Simulation summary

We ran ωB97X-D3(BJ) on gaseous NiCl2(cod) (name: dichloro(1,5-cyclooctadiene)nickel) and found that its Ni–Cl distance (center to ligand) is 2.186 angstrom, its length of the shortest bond between central Ni and ligand C is 2.360 angstrom, its maximum centre-to-ligand Ni–C distance is 2.420 angstrom, its θ_Cl-Ni-Cl is 135 degrees and its Cl-Ni-cod angle is 112 degrees.
When the gas-phase conversion of NiCl2 to Ni(SiH3)Cl via silylation by Si2H6 with release of SiH3Cl is calculated with ωB97X-D3(BJ), the length of the first reactant's nickel–chlorine bond undergoing reaction is 2.07 angstrom, the Mayer bond order of the first reactant's reacting nickel–chlorine bond is 1.15, the first reactant's Hirshfeld charge on nickel is 0.41 e, the Si–Si distance of the second reactant's reacting bond is 2.33 angstrom, the Mayer bond order for the Si-Si bond of the second reactant that undergoes reaction is 0.95 and the q_Hirshfeld(Si) at the reaction site in reactant 2 is 0.2 e.
We ran ωB97X-D3(BJ) on gaseous NiCl(OH)⁺ (quartet, cation of: chloro(hydroxo)nickel) and found that its Ni-Cl internuclear distance is 2.046 angstrom, its Ni-O internuclear distance is 1.683 angstrom and its angle subtended at Ni by Cl and O is 168 degrees.
We ran ωB97X-D3(BJ) on the gas-phase ligand-exchange reaction Ni(CH2CHCH2)2 + SiH2Cl2 → Ni(CH2CHCH2)Cl + SiH2ClCH2CHCH2 and found that its new Ni–Cl bond length in the first product is 2.08 angstrom, its Mayer bond order (MBO) of the newly formed Ni–Cl bond in the first product is 0.92, its Hirshfeld charge of Ni in the first product is 0.16 e, its Si-C distance (new bond, second product) is 1.87 angstrom, its Mayer's bond order for the new silicon-carbon bond in the second-listed product is 1.05 and its Hirshfeld charge on Si in the second product is 0.34 e.